Simulation summary

GaMgCuSe3 in No. 8; r2SCAN+rVV10; V/N: 23.0 A^3/atom